r2SCAN+rVV10 gives the band of the symmetric C-H stretch of CH2 bonded to C and N (the higher in wavenumber of 2 such; one mode per cell) at the reacting site after the step O-H* + Hf(NEtMe)4 → O-Hf(NEtMe)3* + HNEtMe on fully passivated Si(100)-2×1 with one OH on each dimer atom along one side of the row and one H on each along the other (1.2 nm² cell) (remark: the product may have lower forms) a harm. freq. of 2959 cm-1, a band position with Morse anharmonic correction of 2825 cm-1 and an ω_harm (D in place of H) of 2152 cm-1.

rev-vdW-DF2 gives the band of the bend of CH bonded to two C (the 6th highest in wavenumber of 6 such; one mode per cell) at the reacting site after the step O-H* + SiPh(OMe)3 → O-SiPh(OMe)2* + MeOH on amorphous SiO2 with 4.1 OH per nm² (1.5 nm² cell) (remark: such values missed their lab check in r2SCAN+rVV10; one small patch, and a learned potential made the glass; the product may have lower forms) a harm. freq. of 843 cm-1.